Simulation summary

We ran r2SCAN on HSE06 geometries on Mg on Al's site next to Ti on Al's site in wurtzite AlN (P63mc) (charge +1, spin 1/2, about Cs symmetry, nucleus: Al with 4 N at 1.89 Å, 2.87 Å from the atom with the most spin) (remark: rough, as it's sensitive to the k-mesh; the isotropic part lacks core polarization) and found that its isotropic ²⁷Al hyperfine coupling a is 6.01 MHz and its axial ²⁷Al hyperfine coupling b (A∥ = a + 2b) is 0.40 MHz.